1. PdCrO2 delafossite, +3.6% [0001]/[1-100] shear strain: PBE (remark: not the ground state; doubtful) density of states within about 0.2 eV of the Fermi energy 0.329 states/eV per atom, spin polarization around the Fermi energy 20.06 %
2. PbGe2SnTe5 (P3m1), +1% biaxial strain in the (0001) plane: PBE density of states within about 0.2 eV of the Fermi energy 0.481 states/eV per atom
3. Co7 Ir3 (P3m1, trigonal), at 2.5 GPa: LDA density of states within about 0.2 eV of the Fermi energy 1.111 states/eV per atom, spin polarization around the Fermi energy -13.90 %, maximum local spin moment 1.585 μ_B
4. LuSi2 (P6/mmm), +1% biaxial strain in the (0001) plane: PBE density of states within about 0.2 eV of the Fermi energy 0.526 states/eV per atom, ⟨v_F⟩ 7.062 10⁵ m/s, E_strain 1.685 meV/atom, average of the two in-plane principal stresses (tension taken as positive) 1.809 GPa
5. Mo3 Nb3 Ti2 (Pmm2, orthorhombic), +2.4% (010) biaxial strain, out-of-plane dimension fixed: PBE density of states within about 0.2 eV of the Fermi energy 1.375 states/eV per atom, E_strain 20.91 meV/atom, average of the two in-plane principal stresses (tension taken as positive) 8.395 GPa
6. Ge1 Mo1 Si3 W1 (Amm2, orthorhombic): WC density of states within about 0.2 eV of the Fermi energy 0.104 states/eV per atom
7. Ba1 O6 Ru2 Sr1 (Amm2, orthorhombic), +1% axial strain in the [001] direction: r2SCAN density of states within about 0.2 eV of the Fermi energy 0.605 states/eV per atom
8. Se5 W1 Zr1 (I4mm, tetragonal): PBEsol density of states within about 0.2 eV of the Fermi energy 0.562 states/eV per atom